formula & case & method & remark & dissociation energy at 0 K [eV] \\
\hline
the gas-phase dissociation MgHEt⁻ → MgEt⁻ + H & - & ωB97M-V//ωB97X-D3(BJ) & not checked against measurements; the ion is at best metastable & 2.14 \\
gas-phase dissociation MoCl2(NCMe)2⁺ → MoCl2(NCMe) + MeCN⁺ & NCMe: acetonitrile & ωB97M-V//ωB97X-D3(BJ) & not checked against measurements & 6.44 \\
the gas-phase dissociation GaMeI2⁻ → GaMeI + I⁻ & - & ωB97M-V//ωB97X-D3(BJ) & not checked against measurements & 1.53 \\
gas-phase dissociation Ge(tBu)Cl3⁻ → Ge(tBu)Cl2 + Cl⁻ & - & ωB97M-V//ωB97X-D3(BJ) & not checked against measurements & 1.64 \\
BBr(SH)⁺ formation from gaseous BBr2(SH)⁺ by neutral loss of Br & - & ωB97M-V//ωB97X-D3(BJ) & not checked against measurements & 1.16 \\
CHF2CF2⁺ formation via neutral loss of CHF2 from CHF2CF2CHF2⁺ in the gas phase & parent molecule: 1,1,2,2,3,3-hexafluoropropane & ωB97M-V//ωB97X-D3(BJ) & not checked against measurements & 1.33 \\
gas-phase dissociation GaF3(thf)⁻ (in loosely held pieces) → GaF2(thf)⁻ (as loosely held pieces) + F & thf: tetrahydrofuran & ωB97M-V//ωB97X-D3(BJ) & not checked against measurements & 3.96 \\
gas-phase dissociation GeCpCl3⁺ → GeCpCl2⁺ + Cl & - & ωB97M-V//ωB97X-D3(BJ) & not checked against measurements & 2.52 \\
gas-phase reaction Ag(PF3)⁺ → Ag + PF3⁺ & - & ωB97M-V//ωB97X-D3(BJ) & not checked against measurements & 5.15 \\
breakup of the free negative ion NbOBr⁻ into NbO and Br⁻ fragments & - & ωB97M-V//ωB97X-D3(BJ) & not checked against measurements & 2.33 \\
WOF4⁺ formation via neutral loss of AsH3 from WOF4(AsH3)⁺ in the gas phase & - & ωB97M-V//ωB97X-D3(BJ) & not checked against measurements & 3.49 \\
dissociation of gaseous GeFI3⁺ into GeI3 and F⁺ & - & ωB97M-V//ωB97X-D3(BJ) & not checked against measurements & 12.68 \\